Simulation summary

Within r²SCAN+rVV10, a bilayer of α-In2Se3-type Al2Se3 (fourfold side down) sliding from AbBcA BaAcB to AbBcA CbBaC stacking (stacking notation starts at the bottom, capitals mark anions) (remark: not checked against measurements) is found to have a magnitude of the electrostatic potential step across a lone α-In2Se3-type Al2Se3 layer on this lattice of 1.949 V.